Calculated properties

N on O's site in amorphous InGaZnO4 (cooled at 3 K/ps), mean over sites by HISS (remark: a learned potential made the glass; not checked against measurements, and a related check on crystals missed; a single hole may be bound too weakly) -> trap depth E_c − E_t (0/+1) 1.48 eV, trap depth E_c − E_t (−1/0) 1.25 eV, trap level E_t − E_v (0/+1) 2.04 eV, trap level E_t − E_v (−1/0) 2.27 eV